Computed values

Task: estimate the DFT (r2SCAN) result for Hf₃FeIr₂ (space group P4/mmm, No. 123) (biaxially strained by -1.2% in the (001) plane).
Answer: εzz (z normal to the (001) plane) 1.105 %

Task: estimate the DFT (PBEsol) result for CaIn₂SiO₆ (space group Cc, No. 9) (pressurized to 6 GPa) (remark: doubtful).
Answer: hole effective mass (harmonic mean over directions) 2.226 m₀

Q: What does HSE06+D3(BJ) give for C₅H₈NO₃PS (space group P2₁/c, No. 14) (remark: doubtful)?
A: The me* is 7.92 m₀.

Task: estimate the PET-OMat-S (machine-learned potential) result for Ba₂FeIr₄Ge₃ (space group P4̄m2, No. 115).
Answer: volume per atom 20.1 Å^3/atom